TlSc$_2$P$_3$ [#187] | r²SCAN | formation energy -0.8 eV/atom
NiCoFeMn [#25] | r²SCAN (remark: not the ground state; doubtful: it includes the strain energy of another functional's geometry) | formation energy 0.1 eV/atom